AlTlPAs (P3m1), (11-20) face, 12.3 Å thick layer; HSE; ionization potential (IP): 5.12 eV
Hf3SnS6Se2, sheet; rev-vdW-DF2; ionization potential (IP): 6.45 eV
wurtzite InAs (P63mc), (10-10) surface, 11.1 Å film; DFT-LDA; ionization potential (IP): 4.95 eV; vs experiment: InAs (F-43m): ionisation energy = 5.42 eV
tetragonal SiS2 (I-42d), (110) surface, 6.0 Å film; GGA-PBE; ionization potential (IP): 6.74 eV